Computed values

r²SCAN+rVV10 on r²SCAN geometries predicts that an interstitial Mn atom in porous organosilicate glass (SiCOH) with two methyls per three Si atoms (defect charge +1, ensemble average over cells) (remark: not checked against measurements; the glass is a bond-switching model; a lower path may be missing) has an Em for migration 10 Å away from the lowest-energy site of 0.79 eV.
PBEsol on r²SCAN geometries gives an added Rh atom in a-GeS₂ (defect charge 0, ensemble average over cells) (remark: not checked against measurements; a learned potential made the glass; the guest binds to a flaw of the glass in some cells; a lower path may be missing; the glass settles at the lowest site, which raises the barrier) an Em for migration 10 Å away from the lowest-energy site of 1.99 eV.
r²SCAN+rVV10 on r²SCAN geometries gives a single Ag atom inserted into an amorphous SiCN:H network with 39 at.% H (defect charge 0, ensemble average over cells) (remark: not checked against measurements; the glass is a bond-switching model) an Em for migration 10 Å away from the lowest-energy site of 0.69 eV.
PBEsol on r²SCAN geometries gives an added Ba atom in a-Si₂N₂O (defect charge 0, ensemble average over cells) (remark: not checked against measurements; a learned potential made the glass; the guest binds to a flaw of the glass in some cells; a lower path may be missing) an Em for migration 10 Å away from the lowest-energy site of 5.25 eV.
HSE06 on r²SCAN geometries gives an extra Mo atom in amorphous Ge2As3Se5 (charge +1, mean over cells) (remark: not checked against measurements; a learned potential made the glass; the guest binds to a flaw of the glass in some cells) an Em for migration 10 Å away from the lowest-energy site of 2.10 eV.
PBEsol on r²SCAN geometries predicts that an extra Sn atom in amorphous SiO2 with one OH group to six Si (charge 0, mean over cells) (remark: not checked against measurements; the glass is a bond-switching model; a lower path may be missing) has an Em for migration 10 Å away from the lowest-energy site of 2.32 eV.
r²SCAN+rVV10 on r²SCAN geometries gives an extra Ti atom in amorphous Al3O3N (charge +3, mean over cells) (remark: not checked against measurements; a learned potential made the glass; a lower path may be missing; the glass settles at the lowest site, which raises the barrier) an Em for migration 10 Å away from the lowest-energy site of 3.32 eV.
r²SCAN gives an added Co atom in a-MgAl₂O₄ (defect charge 0, ensemble average over cells) (remark: not checked against measurements; a learned potential made the glass; charge or spin leaves the guest in some cells) an Em for migration 10 Å away from the lowest-energy site of 2.22 eV.
HSE06 on r²SCAN geometries gives an extra Ni atom in amorphous SiO₂ with one OH group per six Si (defect charge 0, ensemble average over cells) (remark: not checked against measurements; the glass is a bond-switching model; a lower path may be missing) an Em for migration 10 Å away from the lowest-energy site of 2.07 eV.
HSE06 on r²SCAN geometries gives an extra Mo atom in amorphous CaMgSi2O6 (charge 0, mean over cells) (remark: not checked against measurements; a learned potential made the glass) an Em for migration 10 Å away from the lowest-energy site of 3.82 eV.
DD-PBE0 on r²SCAN geometries predicts that an added Ir atom in a-ZnSnO₃ (defect charge +3, ensemble average over cells) (remark: not checked against measurements; a learned potential made the glass; a saddle is unconfirmed) has an Em for migration 10 Å away from the lowest-energy site of 4.18 eV.
r²SCAN+rVV10 on r²SCAN geometries gives an added Ca atom in a-Al₃O₃N (defect charge +2, ensemble average over cells) (remark: not checked against measurements; a learned potential made the glass; the glass settles at the lowest site, which raises the barrier) an Em for migration 10 Å away from the lowest-energy site of 3.04 eV.